Crystal & System & Theory & Remark & Energy of the transition state less that on the clean surface, both relative to the gas [eV] \\
\hline
the reaction Si2Cl6* → SiCl2SiCl3* + Cl* on Si-terminated PtSi(011) (axes b < a < c) precovered with 17.7 Pt per nm² & 1.58 nm² cell & rev-vdW-DF2 & this method missed its lab check on clean surfaces' barriers; it binds differently on the clean surface & -0.52 \\
the reaction HCOOH* → CHOH* + O* on Ir(211) precovered with 1.6 (EtCp) per nm² & 1.82 nm² cell & rev-vdW-DF2 & this method missed its lab check on clean surfaces' barriers; the clean surface's cell may differ in width & 0.04 \\
reaction CH3OH* → CH3* + OH* on Ru(10-15) precovered with 1.2 dmpd per nm² & 1.69 nm² cell, dmpd: 2,4-dimethylpentadienyl & rev-vdW-DF2 & this method missed its lab check on clean surfaces' barriers; the clean surface was searched harder than the layer; the clean surface's cell may differ in width & 0.29 \\
the reaction Al(CH3)2Cl* → Al(CH3)2* + Cl* on Al/Ni-terminated NiAl(110) precovered with 8.5 CO per nm² & 0.94 nm² cell & r²SCAN+rVV10//rev-vdW-DF2 & the same calculation in rev-vdW-DF2 missed its lab check on clean surfaces' barriers; the saddle has no imaginary mode on a rigid slab; it binds differently on the clean surface & 0.93 \\
SiH$_{3}$CH$_{3}$* → SiH$_{2}$CH$_{3}$* + H* on Cl-precovered Co/Si-terminated CoSi(100) (8.5 Cl/nm²) & 1.17 nm² cell & optB88-vdW//rev-vdW-DF2 & the same calculation in rev-vdW-DF2 missed its lab check on clean surfaces' barriers; the surface itself rearranges; it binds differently on the clean surface & 1.71 \\
the reaction HCOOH* → CHOH* + O* on Rh(111) precovered with 1.9 (MeCp) per nm² & 1.57 nm² cell & optB88-vdW//rev-vdW-DF2 & the same calculation in rev-vdW-DF2 missed its lab check on clean surfaces' barriers; the clean surface's cell may differ in width & -0.04 \\
the reaction MoOF4* → MoF4* + O* on Mo(110) precovered with 10.7 CO per nm² & 1.12 nm² cell & rev-vdW-DF2 & this method missed its lab check on clean surfaces' barriers; the barrier may be far too high, as the path may not begin at the reactant's lowest pose; the saddle has no imaginary mode on a rigid slab; it binds differently on the clean surface & 3.20 \\
the reaction SiH3Cl* → SiH3* + Cl* on Si-terminated Mo3Si(110) precovered with 7.4 Br per nm² & 1.35 nm² cell & optB88-vdW//rev-vdW-DF2 & the same calculation in rev-vdW-DF2 missed its lab check on clean surfaces' barriers; the layer rearranges into a higher form than its reference, and a lower one may exist; it binds differently on the clean surface & 2.29 \\
the reaction Rh(PF3)* → Rh* + PF3* on Al/Rh-terminated RhAl(110) precovered with 7.9 P per nm² & 1.01 nm² cell & RPBE//rev-vdW-DF2 & the layer has a lower arrangement that the search missed; the surface itself rearranges; counts from the reactant's rearranged layer; the top may be too high, as its layer is in a higher form than the reactant's; the search may have missed a lower arrangement of the layer; the barrier may be too low, as DFT didn't follow the whole path; it binds differently on the clean surface & -0.39 \\
reaction SiH3CH3* → CH3* + SiH3* on Si-terminated IrSi(011) (axes b < a < c) precovered with 7.6 Si per nm² & 1.57 nm² cell & RPBE//rev-vdW-DF2 & the surface itself rearranges; it binds differently on the clean surface & -0.04 \\
the reaction Al(CH3)2Cl* → Al(CH3)2* + Cl* on Al/Co-terminated CoAl(110) precovered with 14.3 Al per nm² & 0.91 nm² cell & rev-vdW-DF2 & this method missed its lab check on clean surfaces' barriers; the clean surface's value is doubtful; further bonds break past the saddle & 0.14 \\
the reaction Ta(CH3)3Cl2* → Ta(CH3)2Cl2* + CH3* on Si-terminated TaSi2(10-12) precovered with 6.5 CH3 per nm² & 1.53 nm² cell & optB88-vdW//rev-vdW-DF2 & the same calculation in rev-vdW-DF2 missed its lab check on clean surfaces' barriers; the surface itself rearranges; the layer rearranges into a higher form than its reference, and a lower one may exist; it binds differently on the clean surface & 1.63 \\